Calculated properties

1. AgAu4Sn [P-6m2]: BLYP enthalpy of formation 0.01 eV atom⁻¹
2. RuCo2NiSi8 [R3m]: PET-OMat-S (machine-learned potential) enthalpy of formation -0.39 eV atom⁻¹
3. ordered Nb0.4Ta0.6C [R3m]: DFT-PBEsol enthalpy of formation -0.08 eV atom⁻¹
4. NiMn [P4/mmm]: DFT-PBE (remark: doubtful: it includes the strain energy of another functional's geometry) enthalpy of formation -0.14 eV atom⁻¹
5. Ni4MnFe3 [I4/mmm]: SevenNet-0 (machine-learned potential) enthalpy of formation -0.02 eV atom⁻¹
6. Ti4Co7Ge6 [Im-3m]: DFT-PBE enthalpy of formation -0.51 eV atom⁻¹
7. Zn4S3Te [Cm]: MACE-MPA-0 (machine-learned potential) enthalpy of formation -0.68 eV atom⁻¹
8. Hf2ZrSiO8 [Amm2]: DFT (LDA) (remark: doubtful: it includes the strain energy of another functional's geometry) enthalpy of formation -3.43 eV atom⁻¹
9. AlCu2InO4 [C2/m]: MACE-MPA-0 (machine-learned potential) enthalpy of formation -1.68 eV atom⁻¹
10. AlB2As3 [Amm2]: rVV10 enthalpy of formation 0.38 eV atom⁻¹
11. NiTe2 [P63/mmc]: PET-OMat-S (machine-learned potential) (remark: doubtful: it includes the strain energy of another functional's geometry) enthalpy of formation -0.09 eV atom⁻¹; vs measured: NiTe2 (P-3m1): formation enthalpy = -21 kcal/mol (298 K)
12. ordered Mg0.5Zn0.5O [P3m1]: vdW-DF-C09 enthalpy of formation -2.21 eV atom⁻¹